First-principles data

crystal  space group  system  method  remark  result
single Ir adatom at an A step (with a square microfacet) of fcc Co(111)  -  -  r2SCAN+rVV10  this method missed its lab check on metal adatoms  step-foot adsorption energy, E$_{ads}$ = E(slab+atom) − E(slab) − E(atom) -6.870 eV
a-Ga-Zn-O (cation ratio Ga:Zn = 5:1)  -  O atom (bonded to 2 Ga and 1 Zn; 3.21 Å from the defect) at an O vacancy holding two H (charge 0; as two H on metals; the missing O was bonded to 3 Ga; nearest metals Ga at 1.9 Å, Ga at 2.1 Å, Ga at 2.6 Å, Ga at 3.0 Å and Ga at 3.4 Å)  LAK on r2SCAN geometries  such values missed their lab check; a learned potential made the glass  C_Q(¹⁷O) 4.89 MHz
beta-Si$_{3}$N$_{4}$  P6$_{3}$/m  vacancy-H pair ($\mathrm{v_{N}}$–$\mathrm{H_{i}}$), on the N site with 3 Si neighbours at a mean 1.74 Å, net spin 0 μB at charge 0 and 1 μB at charge -1, in a metastable form at charge 0  HSE06 hybrid DFT  one charge is never the lowest (negative U); one vibration describes it poorly; from an extrapolated curve; such barriers missed their lab check, and real ones can be far lower  electron capture barrier E$_{b}$ (classical, CCD, initial charge state q = 0) 0.08 eV
the aqueous cleavage of the Si-Si bond of SiH(OH)-Si on an edge of a ten-atom cage cut from silicon and capped with H, as on a (100) face (a cluster model of silicon) by acid hydrolysis with H3O⁺  -  3 further explicit waters, etchant at 1 mol/L, direct path with no adduct  ωB97M-V/SMD//B3LYP-D4  this method missed its lab check; probably too high, as the hydronium must stay beside the bond  electronic energy of the pre-reaction complex with respect to the separated reactants -37.9 kJ/mol; electronic energy of the first transition state relative to the separated reactants (Si-O forms, Si-Si breaks and H transfer) 59.1 kJ/mol; ΔE$_{el}$(INT, bond cleaved, new group on the central atom) vs. separated reactants 55.1 kJ/mol; electronic energy change from the isolated reactants to transition state 2 (2 transfers of hydrogen) 64.3 kJ/mol; E$_{el}$(product complex) − E$_{el}$(separated reactants) -93.3 kJ/mol
wurtzite ZnO  P63mc  Ag on Zn's site next to Li on Zn's site, charge -1, spin 1/2, about Cs symmetry, nucleus: O with 3 Zn at 1.94 to 1.95 Å and 1 Ag at 2.31 Å, 2.31 Å from the atom with the most spin, mean of 2 alike  r2SCAN on HSE06 geometries  in a test radical the isotropic part was over 25% off the all-electron value  isotropic ¹⁷O hyperfine constant A$_{iso}$ -24.3 MHz; anisotropic ¹⁷O hyperfine coupling constant b (A∥ = a + 2b) -14.3 MHz
Al(N(CH3)2)2(EtCp) adsorbed on Al-terminated NiAl(100)  -  -  RPBE//rev-vdW-DF2  the same calculation in rev-vdW-DF2 missed its lab check; an adsorbate's ring lies on the surface, and has nearly left its metal; some starts fell apart, so it may be short-lived  adsorbate binding energy (negative = attractive) -1.73 eV; energy of formation from Al(s), CH$_{4}$(g), NH$_{3}$(g) and H$_{2}$(g) 10.75 eV
Ir(cyclo[CH$_{2}$CHCHCHCHCH])(methylcyclopentadienyl)* → Ir(methylcyclopentadienyl)* + cyclo[CH$_{2}$CHCHCHCHCH]* on the Ir(100) surface  -  -  harmonic transition-state theory on RPBE//rev-vdW-DF2  the barrier may be too low, as DFT didn't follow the whole path  log10 of the reverse rate constant in s⁻¹ at 300 °C, per site at unit coverages -7.0
H$_{2}$O$_{2}$/NH$_{3}$ oxidation of the Si-Si bond in SiH(OSiH$_{3}$)$_{2}$-SiH$_{3}$, a cluster model of the native oxide on silicon, in water  -  3 further explicit waters, etchant at 1 mol/L, its parts already together, multistep oxidation  ωB97M-V/C-PCM//B3LYP-D4  this method missed its lab check; no saddle was found, so a constrained structure stands in for it  relative Gibbs energy of TS1 (Si-O formation, 25 °C, separated reactants taken as zero) 66.5 kJ/mol
reaction Al(N(CH$_{3}$)$_{2}$)2(Cp)* → Al(N(CH$_{3}$)$_{2}$)(Cp)* + N(CH$_{3}$)$_{2}$* on Al-terminated RuAl(100)  -  -  rev-vdW-DF2  this method missed its lab check; an adsorbate's ring lies on the surface, and has nearly left its metal  intrinsic activation energy of the surface step, from the adsorbed reactant 0.85 eV
NbSi2  P6222  Fe migration by the vacancy mechanism, on Nb's site, paired with a vacancy of Nb, rich limits set by the pure elements or spontaneous vacancies, ignoring other compounds  PBEsol on r2SCAN geometries  the same calculation in r2SCAN missed its lab check; an upper bound; diffusion in real samples may be far faster  activation energy of diffusion with equilibrium vacancies, Nb-rich 8.43 eV; activation energy of diffusion with equilibrium vacancies, Si-rich 6.45 eV
Si-site Mn at the symmetric tilt grain boundary with (114) boundary plane and [1$\bar{1}$0] tilt axis in C11b MoSi$_{2}$  -  substituting for Si 0.7 Å from the boundary plane, one solute atom per 0.81 nm²  r2SCAN meta-GGA  not checked against measurements  energy change on moving the solute from a substitutional site in bulk MoSi$_{2}$ to the segregation site -0.54 eV
protolysis of Al(CH$_{3}$CH(CH$_{3}$)O)(CH$_{3}$)$_{2}$ by CH$_{3}$SH in the gas phase, giving Al(CH$_{3}$CH(CH$_{3}$)O)(CH$_{3}$S)(CH$_{3}$) and CH$_{4}$  -  -  transition-state theory with Eckart tunneling on PBE0-D3(BJ)//ωB97X-D3(BJ)  the same calculation in ωB97M-V missed its lab check on rates  log10 k at 100 °C (high-pressure limit, k in cm³ molecule⁻¹ s⁻¹) -16.7; log10 k at 200 °C (high-pressure limit, k in cm³ molecule⁻¹ s⁻¹) -16.4; log10 k at 300 °C (high-pressure limit, k in cm³ molecule⁻¹ s⁻¹) -16.2; log10 k at 400 °C (high-pressure limit, k in cm³ molecule⁻¹ s⁻¹) -16.1
diamond cubic Si  Fd-3m  In on Si's site next to Pt on Si's site, charge 0, spin 1/2, about Cs symmetry, nucleus: Si with 1 Pt at 2.32 Å and 3 Si at 2.34 to 2.39 Å, 4.02 Å from the atom with the most spin, mean of 2 alike  HSE06 hybrid DFT  the isotropic part lacks core polarization  weakest principal silicon-29 hyperfine coupling -10.1 MHz; intermediate-magnitude principal value of the ²⁹Si hyperfine tensor -11.9 MHz; silicon-29 hyperfine interaction along the principal axis of strongest coupling -31.2 MHz
oxidation of SiH$_{2}$(OH)-SiH$_{3}$ (a cluster analogue of silicon) at its Si-Si linkage by H$_{2}$O$_{2}$ plus HF in aqueous media  -  3 further explicit waters, etchant at 1 mol/L, its parts already together, an alternative to the lowest path found, multistep oxidation  DLPNO-CCSD(T)/CBS//B3LYP-D4 plus ωB97M-V/SMD solvation  this method missed its lab check  ΔG‡(25 °C, largest rise from reactants or any earlier minimum) 105.2 kJ/mol
CuAu-type InGaAs$_{2}$  -  Be-S pair ($\mathrm{Be_{Ga}}$–$\mathrm{S_{As}}$), In and Ga in alternate (001) planes (the real alloy is mostly random), charge 0, Cs symmetry, atom: the defect's S, with 1 Be, 1 Ga and 2 In as neighbours  r2SCAN meta-GGA  -  on-site IFC along the stiffest principal axis (rest of the lattice fixed) 6.90 eV/Å²; middle eigenvalue of the on-site force-constant matrix with all other atoms held fixed 6.00 eV/Å²; on-site IFC (softest axis, other atoms fixed) 4.45 eV/Å²
amorphous In-Zn oxide (In:Zn = 2:1)  -  In atom (bonded to 5 O; 3.58 Å from the defect) at an O vacancy with one H 3.1 Å away (charge -1; as H on metal; the missing O was bonded to 3 In; the metals nearest to the vacant site are In at 1.5 Å, In at 2.1 Å, In at 2.4 Å, Zn at 2.4 Å and In at 3.6 Å)  LAK on r2SCAN geometries  such values missed their lab check, which had only other elements; a learned potential made the glass; it may ionize in a larger cell; metals trap two of the electrons, and in HSE06 such forms are almost never as stable as charge +1; includes a lasting rearrangement of the glass  ¹¹⁵In NMR quadrupolar coupling parameter C_Q 314 MHz
Ce-doped Zn$_{2}$SnO$_{4}$ (P$_{4122}$), 25% Ce_Sn, 3.1×10²¹ cm⁻³  -  periodic array of neutral dopants, at the undoped r2SCAN lattice, site symmetry 2  r2SCAN meta-GGA  not checked against measurements  average distance from Ce to its nearest neighbors 2.231 Å; shortest Ce nearest-neighbor distance 2.134 Å; maximum nearest-neighbor (NN) distance d$_{max}$ of Ce 2.306 Å; displacement of the Ce atom from its ideal lattice site 0.17 Å; mean radius R$_{1}$ of the replaced atom's first coordination shell in the dopant-free host 2.076 Å
product complex of the gas-phase protolysis Ta((CH3)3CN)(N(CH3)2)3 + H2O2 → Ta((CH3)3CN)(N(CH3)2)2(OOH) + HN(CH3)2  -  singlet  PBE0-D3(BJ)//ωB97X-D3(BJ)  not checked against measurements  H − H(separated reactants) at 298 K -118.5 kJ/mol
iPrOH adsorbed on bare bixbyite In2O3(111)  -  coverage 0.56 per nm², intact  r2SCAN+rVV10  -  adsorption-induced deformation energy of the surface 0.10 eV; adsorbate deformation energy 0.05 eV; E$_{int}$ between the deformed adsorbate and surface -1.48 eV; E$_{ads}$,nl (nonlocal dispersion part of the adsorption energy) -0.32 eV
IrH(PF$_{3}$)$_{3}$ + N$_{2}$O → IrH(O)(PF$_{3}$)$_{3}$ + N$_{2}$ (O transfer, gas phase)  -  -  r2SCAN-D4//ωB97X-D3(BJ)  the same calculation in ωB97M-V missed its lab check on transition metals' reaction enthalpies; a species has a lower, rearranged form; strong spin-orbit coupling is left out; a species is a high-lying triplet, not what would really form  reaction enthalpy ΔH$_{r}$ (298 K) -20.9 kJ/mol
interstitial H in amorphous In-Hf oxide (In:Hf = 5:1)  -  mean over sites, Fermi level at the conduction band minimum, against ½H2  r2SCAN meta-GGA  a learned potential made the glass; not checked against measurements; some of its traps are shallow in r2SCAN, and may ionise in a larger cell  E$_{form}$, charge state -1 0.86 eV
Rh  Fm$\bar{3}$m  cleavage along a (111) plane doped with Ag at Rh sites, 4.0 Ag per nm² or 1 per 4 primitive cells of the plane, neutral cell, cut between atomic planes 2.19 Å apart  r2SCAN+rVV10 on r2SCAN geometries  not checked against measurements; r2SCAN probably overstates the clean faces' magnetism  change in work of separation per Ag solute atom vs. the undoped crystal, without surface relaxation -0.87 eV; ideal cleavage strength (rigid separation, estimated at the opening where the r2SCAN stress peaks) 32.6 GPa; relative change in peak traction compared with the pure crystal, estimated at the r2SCAN peak opening -12.1 %
zinc blende GaSb  F$\bar{4}$3m  interstitial H, charge -1, no free-carrier scattering  r2SCAN + T-matrix and Boltzmann transport  this method missed its lab check on dopants that give free carriers; the defect's scattering is probably a little low  lattice thermal conductivity (LTC) with 1 × 10^17 defects/cm^3 at T = 300 K 36.2 W/m·K; k$_{L}$ (300 K, defect conc. 1e18 cm⁻³) 35.6 W/m·K; phonon thermal conductivity at 300 K and a defect density of 1 × 10¹⁹ cm⁻³ 31.4 W/m·K; 300 K lattice thermal conductivity at a defect density of 1E20 cm-3 18.0 W/m·K; k$_{L}$ (300 K, defect conc. 1e21 cm⁻³) 6.98 W/m·K
dangling bond on a Si atom back-bonded to three Si atoms, with Br added, near the interface between HfO$_{2}$ and Si(001)  -  0.6 Å into the Si from interface 1, the upper (001) face of Si against HfO2  HSE06 hybrid DFT  one site in one model  total spin magnetisation in charge state 0 0.00 μB; Br–Si bond length, the shortest bond of the Br atom, in charge state 0 2.249 Å; intrinsic atomic orbital (IAO) partial charge of Br in charge state 0 -0.14 e